Computed values

When TaTi7Si8 (Pmmm) is calculated with PET-OMAD-S (machine-learned potential), the polycrystalline shear modulus in the Voigt-Reuss-Hill approximation is 50.54 GPa, the polycrystalline Young's modulus (Hill) is 135.0 GPa, the ν_VRH is 0.335, the longitudinal acoustic velocity (polycrystalline average) is 6.167 km/s, the polycrystalline transverse sound velocity is 3.070 km/s and the elastic Debye temperature θ_D is 422.2 K.
When InGaAlP3 (P3m1) is calculated with PET-OMAD-S (machine-learned potential), the polycrystalline shear modulus in the Voigt-Reuss-Hill approximation is 36.38 GPa, the polycrystalline Young's modulus (Hill) is 93.75 GPa, the C11 is 128.9 GPa, the C12 is 49.08 GPa, the C13 is 41.46 GPa and the C33 is 142.8 GPa.
When InB4N4P (R3m) is calculated with PET-OMat-S (machine-learned potential), the polycrystalline shear modulus in the Voigt-Reuss-Hill approximation is 43.21 GPa, the polycrystalline Young's modulus (Hill) is 121.1 GPa, the C11 is 403.4 GPa, the C12 is 105.2 GPa, the C13 is 150.9 GPa and the C33 is 251.8 GPa.
When Ti5MoAl10 (P4mm) is calculated with PET-OMat-S (machine-learned potential), the polycrystalline shear modulus in the Voigt-Reuss-Hill approximation is 68.84 GPa, the polycrystalline Young's modulus (Hill) is 171.4 GPa, the C11 is 163.9 GPa, the C12 is 99.00 GPa, the C13 is 73.00 GPa and the C33 is 190.1 GPa.